Computed values

Compound, System, Functional, Remark, Result
"Pt-doped Mo(110) (one substitutional dopant, site 4.4 Å below the surface)", -, rev-vdW-DF2, this method missed its lab check on pure metals, "substitutional formation energy E_form (Pt supplied by solid platinum, Mo removed to solid molybdenum) 0.34 eV"
Ni in place of one Si atom in the top plane of the Si-terminated C54-TiSi2(111) surface, axes a < b < c, r²SCAN+rVV10 on rescaled rev-vdW-DF2 geometries, the same calculation in rev-vdW-DF2 missed its lab check on pure metals; the clean surface is partly reconstructed, "formation energy of substitutional Ni with respect to elemental solid Si and ferromagnetic bulk Ni 0.99 eV; impurity segregation energy, E(this site) − E(same site type 4.4 Å deep) 0.28 eV"
Al/Co-terminated CoAl(110) with one Co atom 0.2 Å below the surface replaced by F, F shifts off the site during geometry optimization, r²SCAN+rVV10 on rescaled rev-vdW-DF2 geometries, "the same calculation in rev-vdW-DF2 missed its lab check on pure metals; the slab may have a lower magnetic state; run without spin, though it may be magnetic", "substitution energy with F referenced to HF(g) − ½ H2(g) and Co to ferromagnetic bulk Co -1.00 eV; impurity segregation energy, E(this site) − E(same site type 4.1 Å deep) -3.61 eV"
Br in place of one Si atom in the top plane of the Si-terminated hexagonal MoSi2(10-11) surface, Br shifts off the site during geometry optimization, BEEF-vdW on rescaled rev-vdW-DF2 geometries, the same calculation in rev-vdW-DF2 missed its lab check on pure metals, "substitution energy of Br for Si (Br referenced to gas-phase HBr minus ½ H2, Si to solid Si) -0.43 eV; impurity segregation energy, E(this site) − E(same site type 4.5 Å deep) -5.03 eV"
O substituting for one Pd atom in the first layer of the Pd(111) surface, O shifts off the site during geometry optimization, r²SCAN+rVV10 on rescaled rev-vdW-DF2 geometries, "the same calculation in rev-vdW-DF2 missed its lab check on pure metals; metastable, as the impurity lies lower away from the site", "O-for-Pd substitutional energy with μ(O) = E(H2O, gas) − E(H2, gas) and μ(Pd) = E(solid Pd) per atom 2.28 eV; impurity segregation energy, E(this site) − E(same site type 4.5 Å deep) -1.04 eV"
substitutional B at the Ni site 1.7 Å below the Ni/Si-terminated NiSi(111) surface, "boron atom shifts off its nominal site on relaxing, crystal axes b < a < c", r²SCAN+rVV10 on rescaled rev-vdW-DF2 geometries, the same calculation in rev-vdW-DF2 missed its lab check on pure metals, "B_Ni defect formation energy with chemical potentials from gas-phase BH3 minus 3/2 H2 for B and the ferromagnetic elemental solid for Ni 0.66 eV; impurity segregation energy, E(this site) − E(same site type 4.0 Å deep) -0.98 eV"
Ni_Co defect 3.8 Å beneath the Si-terminated (111) surface of CoSi2, -, r²SCAN+rVV10 on rescaled rev-vdW-DF2 geometries, the same calculation in rev-vdW-DF2 missed its lab check on pure metals; the thin clean slab is slightly more stable with its upper planes slid, "substitution energy (Ni taken from ferromagnetic solid Ni, Co returned to ferromagnetic solid Co) -0.21 eV"
Si occupying a single Zr vacancy 4.3 Å below the ZrSi2(021) surface with Si termination, axes c < a < b, BEEF-vdW on rescaled rev-vdW-DF2 geometries, the same calculation in rev-vdW-DF2 missed its lab check on pure metals, "substitutional formation energy E_form (Si supplied by solid silicon, Zr removed to solid zirconium) 4.69 eV"
Mo_Ta defect 1.2 Å beneath the Si-terminated (10-12) surface of TaSi2, -, RPBE on rescaled rev-vdW-DF2 geometries, the same calculation in rev-vdW-DF2 missed its lab check on pure metals, "substitutional formation energy E_form (Mo supplied by solid molybdenum, Ta removed to solid tantalum) 0.11 eV; impurity segregation energy, E(this site) − E(same site type 4.2 Å deep) -0.05 eV"
substitutional Cu at the Co site 4.3 Å below the Co/Si-terminated CoSi(100) surface, -, r²SCAN+rVV10 on rescaled rev-vdW-DF2 geometries, the same calculation in rev-vdW-DF2 missed its lab check on pure metals; the slab may have a lower magnetic state; the clean slab may be magnetic, "formation energy of substitutional Cu on the Co site, referenced to solid Cu and ferromagnetic solid Co 1.12 eV"
N substituting for one Ir atom in the first layer of the Ir(100) surface, N shifts off the site during geometry optimization, BEEF-vdW on rescaled rev-vdW-DF2 geometries, "the same calculation in rev-vdW-DF2 missed its lab check on pure metals; the real surface reconstructs, unlike this one", "formation energy of substitutional N at the Ir site relative to NH3(g) − 3/2 H2(g) and Ir(s) 1.24 eV; impurity segregation energy, E(this site) − E(same site type 3.8 Å deep) -3.50 eV"
Al/Sc-terminated Al3Sc(111) with one Sc atom 0.2 Å below the surface replaced by F, F shifts off the site during geometry optimization, RPBE on rescaled rev-vdW-DF2 geometries, the same calculation in rev-vdW-DF2 missed its lab check on pure metals, "substitution energy of F for Sc (F referenced to gas-phase HF minus ½ H2, Sc to solid Sc) 0.78 eV; impurity segregation energy, E(this site) − E(same site type 4.9 Å deep) -1.79 eV"
Mg substituting for one Rh atom in the first layer of the Rh(111) surface, -, rev-vdW-DF2, this method missed its lab check on pure metals, "substitutional formation energy E_form (Mg supplied by solid magnesium, Rh removed to solid rhodium) -1.44 eV; impurity segregation energy, E(this site) − E(same site type 4.3 Å deep) -0.88 eV"
As_Ru defect 4.3 Å beneath the Al-terminated (100) surface of RuAl, -, r²SCAN+rVV10 on rescaled rev-vdW-DF2 geometries, the same calculation in rev-vdW-DF2 missed its lab check on pure metals, formation energy of substitutional As at the Ru site relative to AsH3(g) − 3/2 H2(g) and Ru(s) 0.53 eV
Si-terminated Mo3Si(110) slab with O substituted at one Si site 3.2 Å below the surface, O shifts off the site during geometry optimization, rev-vdW-DF2, this method missed its lab check on pure metals, "O-for-Si substitutional energy with μ(O) = E(H2O, gas) − E(H2, gas) and μ(Si) = E(solid Si) per atom 3.78 eV"
Zn in place of one W atom 2.2 Å below the W(110) surface, -, r²SCAN+rVV10 on rescaled rev-vdW-DF2 geometries, the same calculation in rev-vdW-DF2 missed its lab check on pure metals, "substitutional formation energy E_form (Zn supplied by solid zinc, W removed to solid tungsten) 1.29 eV; impurity segregation energy, E(this site) − E(same site type 4.4 Å deep) 0.10 eV"
single C impurity on a lattice site in the uppermost plane of the stepped (10-15) surface of Ru, C shifts off the site during geometry optimization, RPBE on rescaled rev-vdW-DF2 geometries, the same calculation in rev-vdW-DF2 missed its lab check on pure metals, "substitution energy E_subst with CH4 gas minus 2 H2 as the C source and solid Ru as the Ru sink 2.39 eV; impurity segregation energy, E(this site) − E(same site type 3.9 Å deep) -1.99 eV"
Hf in place of one Cu atom in the top plane of the Cu(100) surface, -, RPBE on rescaled rev-vdW-DF2 geometries, the same calculation in rev-vdW-DF2 missed its lab check on pure metals, "substitutional formation energy E_form (Hf supplied by solid hafnium, Cu removed to solid copper) 0.57 eV; impurity segregation energy, E(this site) − E(same site type 5.4 Å deep) 0.42 eV"
B in place of one Rh atom 0.2 Å below the Al/Rh-terminated RhAl(110) surface, -, BEEF-vdW on rescaled rev-vdW-DF2 geometries, the same calculation in rev-vdW-DF2 missed its lab check on pure metals, "formation energy of substitutional B at the Rh site relative to BH3(g) − 3/2 H2(g) and Rh(s) 2.50 eV; impurity segregation energy, E(this site) − E(same site type 4.3 Å deep) -1.19 eV"
one nitrogen atom replacing a host atom 2.0 Å beneath the (111) face of ferromagnetic nickel, N shifts off the site during geometry optimization, RPBE on rescaled rev-vdW-DF2 geometries, the same calculation in rev-vdW-DF2 missed its lab check on pure metals, "N_Ni defect formation energy with chemical potentials from gas-phase NH3 minus 3/2 H2 for N and the ferromagnetic elemental solid for Ni 2.52 eV; impurity segregation energy, E(this site) − E(same site type 4.0 Å deep) -0.46 eV"
As substituting for one Si atom at a depth of 1.4 Å in Si-terminated RhSi(011) (MnP structure), b < a < c setting, r²SCAN+rVV10 on rescaled rev-vdW-DF2 geometries, the same calculation in rev-vdW-DF2 missed its lab check on pure metals, "formation energy of substitutional As at the Si site relative to AsH3(g) − 3/2 H2(g) and Si(s) -0.11 eV; impurity segregation energy, E(this site) − E(same site type 4.2 Å deep) -0.18 eV"
amorphous W2N with one W atom replaced by Mo, "sample mean, one value per site", RPBE on r²SCAN geometries, not checked against measurements; a learned potential made the glass, E_sub with μ_Mo and μ_W set to the bulk elements -0.15 eV
Cu substituting for one Pt atom in the first layer of the Pt(111) surface, -, BEEF-vdW on rescaled rev-vdW-DF2 geometries, the same calculation in rev-vdW-DF2 missed its lab check on pure metals, "substitutional formation energy E_form (Cu supplied by solid copper, Pt removed to solid platinum) -0.19 eV; impurity segregation energy, E(this site) − E(same site type 4.6 Å deep) 0.30 eV"
Si-terminated NiSi2(111) slab with In substituted at one Si site 4.6 Å below the surface, -, RPBE on rescaled rev-vdW-DF2 geometries, the same calculation in rev-vdW-DF2 missed its lab check on pure metals, formation energy of substitutional In at the Si site relative to InH3(g) − 3/2 H2(g) and Si(s) -0.74 eV